Simulation summary

Within DFT (r2SCAN), HfTi5Ru4 (P4/mmm, tetragonal) is found to have a Hf 5d electron count per atom (filled states) of 3.3, an occupied Hf 5d band centre relative to EF of -1.37 eV, a Ti 3d electron count per atom (filled states) of 2.8, an occupied Ti 3d band centre relative to EF of -2.31 eV, a Ru 4d electron count per atom (filled states) of 7.4 and an occupied Ru 4d band centre relative to EF of -2.93 eV.